DFT results

| Formula | Space group | System | Method | Remark | Result |
|---|---|---|---|---|---|
| Sr3Ni4Sb4 | No. 121 | neutral point defect Sb_Ni, 33-atom supercell | DFT-PBEsol | - | DOS near EF (about ±0.4 eV) 0.631 states/eV per atom |
| Ti8N4O | No. 115 | neutral point defect V_Ti (next to 3 N), 26-atom supercell | DFT-PBEsol | - | DOS near EF (about ±0.4 eV) 0.578 states/eV per atom |
| SrPd2GaSi | No. 129 | point defect Sb_Si, site fraction 1/8 | hybrid DFT (HSE06) | - | DOS near EF (about ±0.4 eV) 0.459 states/eV per atom |
| Nb8Ir | No. 69 | - | HSE12s | - | DOS near EF (about ±0.4 eV) 0.764 states/eV per atom |
| Mo2V2S5Se3 | No. 6 | neutral point defect Se_Mo (next to 6 S), 24-atom supercell | rVV10 | - | DOS near EF (about ±0.4 eV) 0.526 states/eV per atom |
| B20 NiSi | No. 198 | point defect Ag_Si, site fraction 1/16 | hybrid DFT (HSE06) | - | DOS near EF (about ±0.4 eV) 0.214 states/eV per atom |
| Ca2SnBiO6 | R3 | neutral Ca vacancy (site 1 of 2), 30-atom cell | DFT (r2SCAN) | - | DOS near EF (about ±0.4 eV) 0.101 states/eV per atom |
| W2MnB2 | No. 127 | neutral point defect O_i, 30-atom supercell | hybrid DFT (HSE06) | not the ground state | DOS near EF (about ±0.4 eV) 0.268 states/eV per atom; near-EF spin polarization 15.00 %; total magnetic moment per cell 17.59 Bohr magnetons |
| PtPd2Te6 | P-3m1 | neutral Pt vacancy, 36-atom cell | DFT-PBEsol | - | DOS near EF (about ±0.4 eV) 0.453 states/eV per atom |
| Sr2Pt4Al3Si | No. 21 | neutral point defect Si_i, 30-atom supercell | DFT-PBEsol | - | DOS near EF (about ±0.4 eV) 0.451 states/eV per atom |
| SrAg3Ga2 | No. 2 | neutral point defect C_i, 24-atom supercell | vdW-DF-cx | - | DOS near EF (about ±0.4 eV) 0.414 states/eV per atom |
| Hf4TiCN4 | No. 87 | - | TASK | - | DOS near EF (about ±0.4 eV) 0.305 states/eV per atom |